Computed values

compound & space group & system & lab value & functional & result \\
\hline
ordered Sn$_{0.125}$Ge$_{0.875}$Se$_{0.375}$Te$_{0.625}$ & No. 6 & substitutional S on the Te site (site 2 of 5), 1 of 10 replaced & - & r2SCAN & cell length a 8.844 Å; b lattice parameter 4.101 Å; unit-cell parameter c 12.38 Å; mean dopant-site bond length (CN = 6) 2.987 Å; per-atom volume change ΔV/V$_{0}$ -1.484 % \\
ordered GeHf$_{0.5}$Ti$_{0.5}$O$_{3}$ & No. 160 & - & - & r2SCAN & cell length a 5.633 Å; unit-cell parameter c 14.32 Å \\
Nb$_{6}$CP$_{2}$ & No. 12 & substitutional Ta on the Nb site (14-fold site), 1 of 18 replaced & - & r2SCAN & cell length a 10.46 Å; b lattice parameter 3.345 Å; unit-cell parameter c 7.814 Å; mean shortest interatomic distance from the doping site 2.184 Å; per-atom volume change ΔV/V$_{0}$ -0.069 % \\
Cd$_{3}$Mg$_{3}$S$_{4}$Te$_{2}$ & No. 8 & substitutional Zn on the Mg site (site 1 of 3), 1 of 9 replaced & - & r2SCAN & cell length a 15.68 Å; b lattice parameter 4.241 Å; unit-cell parameter c 10.10 Å; mean dopant-site bond length (CN = 4) 2.474 Å; per-atom volume change ΔV/V$_{0}$ -0.746 % \\
Al & No. 213 & - & Al (Fm-3m): density = 2.699 g/cm³ (99.996% Al) & r2SCAN & cell length a 6.901 Å; calculated density 2.727 g/cm³; avg. NN distance r$_{NN}$ 2.710 Å; shortest interatomic distance d$_{min}$ 2.633 Å \\
SnGa$_{4}$Sb$_{2}$Te & No. 121 & substitutional Cl on the Te site, 1 of 4 replaced & - & r2SCAN & cell length a 6.175 Å; unit-cell parameter c 12.40 Å; mean dopant-site bond length (CN = 4) 2.808 Å; per-atom volume change ΔV/V$_{0}$ 0.500 % \\
Bi$_{2}$O$_{3}$ & No. 60 & - & Bi2O3 (α, P21/c): density = 9.39 g/cm³ & HSE06 & cell length a 12.04 Å; b lattice parameter 5.556 Å; unit-cell parameter c 5.537 Å; calculated density 8.356 g/cm³; avg. NN distance r$_{NN}$ 2.111 Å; shortest interatomic distance d$_{min}$ 2.072 Å \\
YAgSeTe & Cmm2 & - & - & r2SCAN & cell length a 9.457 Å; b lattice parameter 10.37 Å; unit-cell parameter c 4.424 Å \\
wolframite-type WMgO$_{4}$ & No. 13 & substitutional Ir on the W site, 1 of 8 replaced & - & HSE06 & cell length a 4.680 Å; b lattice parameter 5.673 Å; unit-cell parameter c 4.934 Å; mean dopant-site bond length (CN = 6) 1.923 Å; per-atom volume change ΔV/V$_{0}$ -0.116 % \\
stannite HgCu$_{2}$SiTe$_{4}$ & No. 121 & substitutional Pd on the Cu site, 1 of 8 replaced & - & r2SCAN & cell length a 6.141 Å; unit-cell parameter c 11.94 Å; mean dopant-site bond length (CN = 4) 2.621 Å; per-atom volume change ΔV/V$_{0}$ 0.465 % \\
Cd$_{3}$S$_{2}$Se & No. 15 & - & - & r2SCAN & cell length a 6.785 Å; b lattice parameter 11.75 Å; unit-cell parameter c 6.779 Å; calculated density 6.258 g/cm³; avg. NN distance r$_{NN}$ 2.720 Å; interaxial angle β in the conventional cell 109.4 deg \\
Ga$_{2}$SeTe$_{2}$ & No. 8 & - & - & r2SCAN & cell length a 13.65 Å; b lattice parameter 4.057 Å; unit-cell parameter c 5.929 Å \\